Calculated properties

RPBE ΔSCF on r2SCAN+rVV10 geometries run on bare Cu(111), surface Cu atom (bonded to 9 Cu, and to Cl of the adsorbate; level with the adsorbate-free surface's top heavy atom; one of 3 alike) beside the adsorbed product of the step SiH2Cl2 → SiH2Cl* + Cl*, coverage 1.14 per nm² (remark: its lab check passed, but had no case like this; the product may have lower forms) finished: copper 2p3/2 electron binding energy below the Fermi level after calibration against a single experimental peak = 932.59 eV, Cu 2p3/2 binding energy shift relative to the substrate peak = -0.22 eV
DFT-r2SCAN run on one N atom replacing one O atom in amorphous Ga-Zn oxide (Ga:Zn atomic ratio 1:5), O site originally coordinated by Ga (1.84 Å) and three Zn (1.96, 2.06 and 2.15 Å) (remark: a learned potential made the glass; not checked against measurements, and a related check on crystals missed; one site in one model) finished: transition level (-1/+1) above E_v = 0.12 eV
r2SCAN+rVV10 run on densified non-crystalline SiO2, one Ne atom (remark: not checked against measurements; the glass is a bond-switching model) finished: E_sol (most stable site, vs. free gas, < 0 if bound, median of 5 cells) = -0.14 eV, energy of solution from the free gas into the most stable site, zero-point energy included (negative if bound, median of 5 simulation cells) = -0.13 eV
scalar-relativistic Hartree-Fock run on two-atom system of uncharged C and I in free space, lowest-energy state found, classical scattering from the repulsive branch, as a function of c.m. collision energy (remark: not checked against measurements) finished: momentum transfer cross-section σ_mt at a collision energy of 100 eV = 3.15 Å², momentum transfer cross-section σ_mt at a collision energy of 300 eV = 1.74 Å², momentum transfer cross-section σ_mt at a collision energy of 1000 eV = 0.808 Å², momentum transfer cross-section σ_mt at a collision energy of 3000 eV = 0.346 Å²
rev-vdW-DF2 run on B diffusion into the Pt(111) surface, 2.1 B nm⁻², initial state: lowest-energy site ≤ 2.15 Å deep, final state: lowest-energy site 2.15–4.3 Å deep (remark: not checked against measurements) finished: overall electronic energy barrier (w/o ZPVE) = 2.00 eV, shift in activation energy due to zero-point vibrations = 0 eV, frequency factor at 300 °C = 6.4e+12 s⁻¹
r2SCAN on r2SCAN+rVV10 geometries run on pristine (001) facet of C54-type TiSi2, surface Ti atom (bonded to 8 Si, and to Cl and Mo of the adsorbate; 0.1 Å above the adsorbate-free surface's top heavy atom) beside reacted MoO2Cl2 (split into ClMoO2 (on Si and Ti) and Cl (on Ti)), θ = 0.64 nm⁻² (remark: the thin slab distorts; the surface is metastable, as it has a lower form; other products may be lower) finished: net Bader charge of the titanium atom in the ground state = 1.33 e, Bader charge on core-ionised Ti, counting the hole's positive charge = 0.93 e
PBEsol on HSE06 geometries run on monoclinic ZrO2 [P21/c], N on O's site next to interstitial H, charge -1, spin 1/2, on the O site with 3 Zr at a mean 2.09 Å, about C1 symmetry, nucleus: Zr with 7 O at 2.05 to 2.30 Å, 5.77 Å from the atom with the most spin (remark: this charge is never the stable one) finished: spin density integrated over the atom's Voronoi cell = 0.014 electrons
CCSD(T)//PBE0-D3(BJ) run on gas-phase reaction CF3CHCHC(CF3)O → CF2CCHC(CF3)O + HF (remark: not checked against measurements) finished: 298 K enthalpy of reaction = 188.8 kJ mol⁻¹